Simulation summary

| crystal | space group | system | theory | remark | result |
|---|---|---|---|---|---|
| hydroxylated m-ZrO<sub>2</sub>(-111) slab carrying 4.5 bridging OH per nm² | - | MoO2Cl2 adsorbed on a full inhibitor layer of butylphosphonic acid (bound by BuPO3H2 + OH* → PC4H10O3* + H2O; 4.5 per nm²), 1.33 nm² supercell | r2SCAN+rVV10 | the reference layer relaxed to a lower form | shortest distance from the molecule's Mo to an inhibitor's H 2.99 Å; Mo height of the precursor above the pristine layer's top heavy atom 0.2 Å; net Bader charge of the adsorbed molecule -0.01 e |
| a regular In-O bond near the interface of amorphous Al2O3 on bixbyite In2O3(001) | - | 0.6 Å into the bixbyite In2O3 from interface 2, total charge 0, reaction: In-O + H2O → In-OH + H-O | RPBE | one path at one site in one model; the reactants have a lower arrangement; not checked against measurements | forward reaction barrier 0.63 eV; energy difference between final and initial states, E<sub>f</sub> − E<sub>i</sub> 0.35 eV |
| amorphous In-Ga oxide (In:Ga = 3:1) | - | O atom (neighbours Ga at 2.01 Å (which has 5 O), In at 2.18 Å (6 O), In at 2.18 Å (5 O), In at 2.19 Å (6 O); 3.07 Å from the defect) at an O vacancy (charge +2; the missing O was bonded to 3 In and 1 Ga; nearest metals Ga at 1.9 Å, In at 2.3 Å, In at 2.5 Å, In at 2.5 Å and In at 3.4 Å), 1 eV broadening, energy scale calibrated to ZnO's measured peak | LAK with a full core hole on r2SCAN geometries | not checked against measurements; a learned potential made the glass; includes a lasting rearrangement of the glass | O K-edge XAS peak cross-section (1st of 2 peaks) 1.21 Mb; oxygen K-edge photoabsorption cross section at peak 2 of 2 0.81 Mb |
| gas-phase ion-pair formation e⁻ + Mg(iPr)Cl → MgCl⁻ + iPr⁺ + e⁻ | - | - | B2GP-PLYP-D3(BJ)//ωB97X-D3(BJ) | not checked against measurements | thermodynamic threshold energy at 0 K 7.97 eV |
| dissociation of adsorbed CH<sub>2</sub>CCHC(CH<sub>2</sub>)O into adsorbed CH<sub>2</sub>CCHCCH<sub>2</sub> and O on Ni/Si-terminated NiSi(010) (b < a < c setting) | - | - | optB88-vdW//rev-vdW-DF2 | the same calculation in rev-vdW-DF2 missed its lab check | activation energy (E<sub>a</sub>) relative to the adsorbed reactant state 1.01 eV |
| amorphous In-Ga-Zn oxide (In:Ga:Zn = 1:3:2) | - | O atom (bonded to 1 Ga and 3 Zn; 3.99 Å from the defect) at an O vacancy holding one H (charge +1; as H on metal; the missing O was bonded to 1 In and 2 Ga; nearest metals Ga at 1.8 Å, In at 2.1 Å, Ga at 2.8 Å, Ga at 3.2 Å and Ga at 3.2 Å) | LAK on r2SCAN geometries | such values missed their lab check; a learned potential made the glass | C_Q (e²qQ/h) of ¹⁷O 2.88 MHz |
| adsorbed cyclo-C(CH<sub>2</sub>CH<sub>3</sub>)CH<sub>2</sub>CH<sub>2</sub>CH<sub>2</sub>CH<sub>2</sub>CH on the (111) surface of molybdenum | - | - | rev-vdW-DF2 | - | ΔZPVE on adsorption -0.11 eV; q<sub>ads</sub> (Bader) -0.77 e; adsorption-induced work function shift Δφ for a surface area of 1.2 nm² per adsorbate -0.85 eV; maximum harmonic vibrational wavenumber of the adsorbate 3005 1/cm |
| an intermediate of the gas-phase ligand exchange Cu(P(CH3)3)(acac) + AlH3 → CuH(P(CH3)3) + AlH2(acac) | - | singlet, with both the old and the new bonds; acac: acetylacetonate | ωB97X-D3(BJ) | - | Al-O bond distance (bond that forms during the reaction) 1.84 Å; MBO of the Al–O bond that forms in the reaction 0.66 |
| gas-phase reaction SnClI<sub>3</sub>⁻ → SnI<sub>3</sub>⁻ + Cl | - | - | ωB97M-V//ωB97X-D3(BJ) | not checked against measurements | dissociation energy D_0 2.22 eV |
| amorphous SiCN:H dielectric whose H atomic fraction is 39% (represented by Si<sub>36</sub>N<sub>22</sub>C<sub>28</sub>H<sub>54</sub>) | - | reaction Si-C + HCl → Si-Cl + H-C of one molecule with one Si-C bond, Si–C scission at a site chosen as representative, 1.85 Å bond, target Si bound to 1 H, 1 N and 2 C, leaving-group C to 1 H and 3 Si at 106°, 110° and 116° to the cleaved bond | rev-vdW-DF2 on r2SCAN+rVV10 geometries | not checked against measurements; the glass is a bond-switching model | reactant complex energy with respect to the isolated molecule and the empty glass -0.17 eV |
| a-InGaO (In:Ga = 1:2) | - | Ga atom (bonded to 5 O; to 6 O without the defect; 2.16 Å from the defect) at an O vacancy holding one H (charge -1; as H on metal; the missing O was bonded to 4 Ga; nearest metals Ga at 1.7 Å, Ga at 2.0 Å, Ga at 2.2 Å, Ga at 2.2 Å and Ga at 3.3 Å) | DFT (r2SCAN) | not checked against measurements; a learned potential made the glass; it may ionize in a larger cell; metals trap two of the electrons, and in HSE06 such forms are almost never as stable as charge +1; without the cell's charged background, about 0.2 eV higher per unit of positive charge; with the core hole its sign may differ | Ga 1s BE shift (initial state only) vs. mean Ga BE of the defect-free film 0.14 eV; initial-state Ga 1s core-level binding energy shift relative to the same atom in the defect-free structure 0.26 eV |
| wurtzite gallium mononitride | P6<sub>3</sub>mc, hexagonal | S<sub>N</sub>-H<sub>i</sub> pair, charge 0, atom: Ga with 1 H at 1.61 Å, 3 N at 1.95 to 1.96 Å and 1 S at 2.35 Å, 1.6 Å from the defect | DFT (r2SCAN) | - | ground-state Bader charge of Ga 1.55 e; change in Ga Bader charge relative to the perfect crystal -0.06 e |
| the gas-phase dissociative electron attachment e⁻ + SiHClBrI → SiHClI⁻ + Br | - | - | PBE0-D3(BJ)//ωB97X-D3(BJ) | not checked against measurements | thermodynamic threshold energy at 0 K 1.31 eV |
| amorphous SiO2 with 4.1 OH per nm² | - | reaction O-H* + MoO2Cl2 → O-MoO2Cl* + HCl at a full inhibitor layer of butylphosphonic acid (bound by BuPO3H2 + OH* → PC4H10O3* + H2O; 3.4 per nm²), 1.45 nm² cell | ωB97M-V//r2SCAN+rVV10 | not checked against measurements; one patch of a glass that a learned potential made; the slab has a lower form | ΔE, separated reactants → adsorbed products 0.80 eV |
| gas-phase ion-pair process e⁻ + WO<sub>2</sub>(OH)<sub>2</sub> → WO<sub>2</sub>(OH)⁺ + OH⁻ + e⁻ | - | - | ωB97M-V//ωB97X-D3(BJ) | not checked against measurements | thermodynamic threshold energy at 0 K 12.59 eV |
| dissociation of adsorbed SiCl<sub>3</sub>F into SiCl<sub>3</sub>* and F* on Si-terminated Mo<sub>3</sub>Si(110) | - | - | r2SCAN+rVV10//rev-vdW-DF2 | not checked against measurements | reaction energy for separately adsorbed reactants and products -0.68 eV |
| amorphous HfO<sub>2</sub> film surface carrying 6.7 fluorine atoms per nm² | - | reaction Hf* + 4 F* + 4 Si(CH3)3(OCH3)(g) → Hf vacancy + Hf(OCH3)4(g) + 4 SiF(CH3)3(g) at a top Hf atom (originally bonded to 5 F and 1 O), 1.19 nm² surface cell | rev-vdW-DF2//r2SCAN+rVV10 | r2SCAN+rVV10 missed its lab check on which materials etch; one patch of a glass that a learned potential made; the surface is metastable, as it has a lower form | energy of the overall reaction per atom removed 3.17 eV |
| Au adatom on free-standing single-layer hexagonal BN with a four-atom vacancy (one N plus its three nearest neighbours) and 6 O-substituted rim atoms | - | as-landed position, N<sub>sheet</sub> = 68 with PBC | HSE06+rVV10 on r2SCAN+rVV10 geometries | - | E<sub>HOMO</sub> vs. vacuum level on the side with the atom -4.95 eV; LUMO level, with the atom-side vacuum level as zero -3.19 eV |
| cyclo[CH(O)CHCHCHCHCH] adsorbed on Rh(211) | - | - | optB88-vdW//rev-vdW-DF2 | the same calculation in rev-vdW-DF2 missed its lab check | ΔE<sub>f</sub> (vs. H<sub>2</sub>O(g), CH<sub>4</sub>(g), H<sub>2</sub>(g)) 5.05 eV |
| rutile germanium(IV) oxide | - | point defect Vac<sub>O</sub>, charge +1, spin 1/2, about C2v symmetry, nucleus: Ge with 5 O at 1.78 to 1.85 Å, 3.7 Å from the atom with the most spin | r2SCAN on HSE06 geometries | this charge is never the stable one | nuclear quadrupole coupling constant C<sub>Q</sub> of ⁷³Ge -21.8 MHz; N↑ − N↓ in the atom's Voronoi cell 0.056 electrons |
| C-for-S substitution in suspended single-layer GeS with puckered (phosphorene-like) structure | - | - | hybrid DFT (HSE06) | a charge is only barely stable | preferred charge state when the Fermi level lies at the middle of the band gap 0.00 e; stable charge state, max. 1 e; minimum stable defect charge q<sub>min</sub> -1 e |
| W | Im-3m | free-standing 0.63 nm thick (100) film, 4 atomic layers | RPBE on rescaled r2SCAN geometries | this method missed its lab check on elements' work functions | WF 3.94 eV |
| Si(001) 2×1 surface without co-adsorbates | - | reaction Cl* + H* → HCl(g) (recombinative desorption) at the two atoms of one dimer (Si-Cl and Sn-H), 2.36 nm² surface cell | transition-state theory on r2SCAN+rVV10 | this method missed its lab check on barriers; the products lie above the transition state | log10[k(400 °C)/s⁻¹] -0.2; log10[k(600 °C)/s⁻¹] 2.9; log10[k(800 °C)/s⁻¹] 4.8; log10[k(1000 °C)/s⁻¹] 6.2 |
| initially bare Al(100), after adsorbing 0.8 F per nm² | - | 1.27 nm² cell | r2SCAN+rVV10 | from a provisional projection | pre-modification mean ICOHP of the Al-Al back bonds that survive, at surface Al that becomes bonded to 1 added F -2.06 eV; final-state average ICOHP of the unbroken back bonds to Al of surface Al atoms having 1 added F neighbours -1.85 eV |
| adsorbed CH<sub>3</sub>CHCH<sub>2</sub> on Cu(111) | - | - | detailed balance with unit sticking on optB88-vdW//rev-vdW-DF2 | the same calculation in rev-vdW-DF2 missed its lab check on binding energies | log₁₀ of the desorption rate coefficient in s⁻¹ at 200 °C 11.8; log₁₀ of the desorption rate coefficient in s⁻¹ at 300 °C 12.5; log₁₀ of the desorption rate coefficient in s⁻¹ at 400 °C 13.0 |
| dissociative electron attachment to gas-phase FeI<sub>2</sub>(CO)<sub>3</sub> yielding FeI(CO)<sub>3</sub>⁻ + I | - | - | PBE0-D3(BJ)//ωB97X-D3(BJ) | not checked against measurements; a ground state's spin is unsure | thermodynamic threshold energy at 0 K -1.16 eV |
| He + Sc system (two neutral atoms in free space) | - | lowest-energy state found, with respect to the isolated atoms | scalar-relativistic PBE0 | not checked against measurements | potential energy of interaction with the atoms 2 Å apart 0.546 eV; potential energy of interaction with the atoms 2.2 Å apart 0.401 eV; potential energy of interaction with the atoms 2.4 Å apart 0.297 eV; potential energy of interaction with the atoms 2.6 Å apart 0.214 eV; potential energy of interaction with the atoms 2.8 Å apart 0.149 eV; potential energy of interaction with the atoms 3 Å apart 0.099 eV |
| β-Si3N4 | P63/m | La migration by the interstitial mechanism, path: the lowest for long-range travel along one line, charge +3 | DFT-PBEsol | not checked against measurements | diffusion energy barrier 0.27 eV; activation volume for migration (positive when the barrier increases with pressure) -0.3 Å³; slope of migration energy vs. tensile biaxial strain in the (001) plane -20 meV/%; dE_m/dε (uniaxial stress ∥ [100], tensile ε > 0) -6 meV/% |
| OSG (SiCOH) with one methyl group per Si atom (modeled as Si<sub>22</sub>C<sub>22</sub>O<sub>33</sub>H<sub>66</sub>) | - | reaction Si-O + HCl → Si-Cl + H-O of one molecule with one Si-O bond, for one representative 1.63 Å Si–O bond, attacked Si coordinated by 3 O and 1 C, leaving O by 2 Si, Si–O–Si angle 133° | r2SCAN+rVV10 | the glass is a bond-switching model | calculated supercell bandgap at the Γ point prior to insertion of the molecule 5.89 eV; calculated E<sub>g</sub> (supercell, Γ, pre-reaction complex) 5.89 eV; calculated Γ-point band gap of the cell at the transition state 5.47 eV; calculated cell bandgap at the Γ point after the reaction 5.87 eV |
| bixbyite yttrium sesquioxide | - | point defect Cu<sub>Y</sub>, Wyckoff 8a site, 6-fold coordinated by O, mean neighbour distance 2.28 Å | hybrid DFT (HSE06) | - | d<sub>NN</sub>(Cu–O) at q = +2 1.91 Å; Cu displacement from the ideal lattice site, charge state +2 0.00 Å; d<sub>NN</sub>(Cu–O) at q = +1 2.01 Å; Cu displacement from the ideal lattice site, charge state +1 0.13 Å; d<sub>NN</sub>(Cu–O) at q = 0 2.13 Å; Cu displacement from the ideal lattice site, charge state 0 0.00 Å |
| surface-bound CH<sub>3</sub>CH<sub>2</sub>CH on (001)-oriented, Mo/N-terminated beta-phase Mo<sub>2</sub>N | - | - | rev-vdW-DF2 | this method missed its lab check | energy of formation from CH<sub>4</sub>(g) and H<sub>2</sub>(g) 1.56 eV |
| Si dangling bond with two N and one O back bonds near the Si(001)/Si<sub>4</sub>O<sub>5</sub>N<sub>2</sub> interface | - | 1.9 Å into the amorphous Si4O5N2 from interface 1, total charge 0, reaction: Si-H + HCl → Si-Cl + H2 | r2SCAN+rVV10 + transition-state theory with a kT/h prefactor | one path at one site in one model; not checked against measurements | log10(k<sub>forward</sub> [s⁻¹]), ZPE included, at 125 °C -8.6; log10(k<sub>forward</sub> [s⁻¹]), ZPE included, at 400 °C 0.4; log10 of the backward rate constant in s⁻¹, including ZPE correction, at 125 °C -14.0; log10 of the backward rate constant in s⁻¹, including ZPE correction, at 400 °C -2.8 |